BaAs2Bi [C2/m]; r2SCAN; shear modulus (Hill average) 16.00 GPa; Young's modulus (Hill average) 41.23 GPa; Poisson's ratio (Hill average) 0.288; longitudinal speed of sound in a polycrystal 2.884 km/s; transverse speed of sound in a polycrystal 1.572 km/s
In₇As₂Bi₅ [#160]; PET-MAD-S 1.6 (machine-learned potential); shear modulus (Hill average) 19.12 GPa; Young's modulus (Hill average) 49.38 GPa; elastic constant C11 68.97 GPa; elastic constant C12 26.54 GPa; elastic constant C13 22.90 GPa; elastic constant C33 72.27 GPa
Na4RaP2 [R-3m]; PET-MAD-S 1.6+D3(BJ) (machine-learned potential); shear modulus (Hill average) 22.53 GPa; Young's modulus (Hill average) 55.03 GPa; elastic constant C11 70.57 GPa; elastic constant C12 21.97 GPa; elastic constant C13 11.24 GPa; elastic constant C33 67.07 GPa
In₄NP₂As [#25]; PET-OMAD-S (machine-learned potential); shear modulus (Hill average) 30.84 GPa; Young's modulus (Hill average) 80.81 GPa; Poisson's ratio (Hill average) 0.310; Vickers hardness (empirical estimate) 4.657 GPa; longitudinal speed of sound in a polycrystal 4.523 km/s; transverse speed of sound in a polycrystal 2.373 km/s
ZrMn₄Cu [#216]; SevenNet-l3i5 (machine-learned potential); shear modulus (Hill average) 59.50 GPa; Young's modulus (Hill average) 162.4 GPa; elastic constant C11 258.4 GPa; elastic constant C12 170.6 GPa; elastic constant C44 72.94 GPa; highest zone-centre vibration of the computed cell 292.4 cm⁻¹
B₁₂SiC [#160]; PET-OMat-S (machine-learned potential); shear modulus (Hill average) 133.7 GPa; Young's modulus (Hill average) 327.9 GPa; highest zone-centre vibration of the computed cell 1049 cm⁻¹; Poisson's ratio (Hill average) 0.227; longitudinal speed of sound in a polycrystal 12.29 km/s; transverse speed of sound in a polycrystal 7.309 km/s
MgZn₃F₈ [#71]; SevenNet-l3i5+D3(BJ) (machine-learned potential); shear modulus (Hill average) 35.77 GPa; Young's modulus (Hill average) 96.06 GPa; Poisson's ratio (Hill average) 0.343; longitudinal speed of sound in a polycrystal 5.840 km/s; transverse speed of sound in a polycrystal 2.857 km/s; elastic Debye temperature 420.1 K
Al₃GaP₂As₂ [#25]; r2SCAN; shear modulus (Hill average) 49.47 GPa; Young's modulus (Hill average) 123.8 GPa; Poisson's ratio (Hill average) 0.251; Vickers hardness (empirical estimate) 7.470 GPa; longitudinal speed of sound in a polycrystal 6.536 km/s